{"formula": "5-layer WS₂ (AbA/CaC/BcB/CaC/AcA stacking)", "case": "site letters run upward through the stack, cations lowercase and anions uppercase", "xc": "optB86b-vdW", "remark": "not checked against measurements; this method probably binds layers somewhat too strongly", "interlayer E_bind (per interface) [meV Å⁻²]": 25.18}
{"formula": "bilayer of GaSe-type Ga2SSe (S-Ga-Ga-Se from the bottom) on ZrS2 sliding from AbC AccA to AbC BaaB stacking", "case": "anion positions in capital letters, lowest plane first, strained to remove the lattice mismatch", "xc": "r2SCAN+rVV10", "remark": "not checked against measurements", "interlayer binding energy (in AbC AccA stacking) [meV/Å²]": 16.00, "sliding barrier per unit cell out of AbC AccA stacking [meV per unit cell]": 19.06, "area-normalised sliding barrier out of AbC AccA stacking [meV Å⁻²]": 1.634, "sliding energy barrier per cell from AbC BaaB stacking [meV per unit cell]": 8.20}
{"formula": "an antiparallel bilayer of MgCl2 on SnS2 sliding from AbC AcB to AbC BaC stacking", "case": "sites lettered from the bottom, anions in capitals, strained to a common lattice", "xc": "optB86b-vdW", "remark": "not checked against measurements; this method probably binds layers somewhat too strongly", "layer–layer binding energy per unit area, AbC AcB stacked [meV Å⁻²]": 16.90, "barrier height for sliding out of AbC AcB stacking [meV per unit cell]": 11.74, "interlayer sliding barrier per area (AbC AcB start) [meV Å⁻²]": 1.016, "barrier height for sliding out of AbC BaC stacking [meV per unit cell]": 11.40}
{"formula": "parallel-stacked heterobilayer of MgCl₂ on GaS sliding from the AbbA BcA to the AbbA CaB configuration", "case": "anion positions in capital letters, lowest plane first, strained to remove the lattice mismatch", "xc": "optB86b-vdW", "remark": "not checked against measurements; this method probably binds layers somewhat too strongly", "interlayer binding energy (in AbbA CaB stacking) [meV/Å²]": 17.17, "energy barrier for sliding out of AbbA CaB stacking [meV per unit cell]": 11.00, "sliding barrier per area (out of AbbA CaB stacking) [meV/Å²]": 0.978, "sliding barrier out of AbbA BcA stacking [meV per unit cell]": 10.68}